First-principles data

| Compound | Space group | Functional | Mean W–neighbor distance (2 nearest neighbors) [Å] |
|---|---|---|---|
| MoWN | Pmmn | r2SCAN meta-GGA | 2.114 |